Q: What does TM give for SnGeSTe in Pm?
A: The electron effective mass is 0.31 electron masses.

Q: What does GGA-PBEsol give for tetragonal ZrHfSi in I4/mmm, tetragonal (remark: without LO-TO splitting)?
A: The highest zone-center phonon is 338 cm⁻¹.

Q: What does BLYP give for cubic Mg₆GeO₈ in Fm3̄m, cubic (ε_biax = -0.8% in the (001) plane)?
A: The electron effective mass is 0.38 electron masses.

Task: estimate the HISS result for rhombohedral AgCu₂Al₄ in R3̄m, rhombohedral.
Answer: density of states within about 0.2 eV of the Fermi level 0.278 states/eV per atom

Q: What does DD-r2SCANH give for monoclinic C₆H₁₄O₅ in C2, monoclinic?
A: The computed smallest direct gap is 10.23 eV.

Q: What does AM05 give for cubic Au₂CuSn in Fm3̄m, cubic?
A: The volume is 17.4 Å³ per atom.

Task: estimate the GGA-PBEsol result for tetragonal Ni₈N in P4₂/mnm, tetragonal.
Answer: computed band gap 0.00 eV

Task: estimate the OFR2 result for TiMoPt4Ag2 in P-4m2.
Answer: magnetic moment 0.48 μB per atom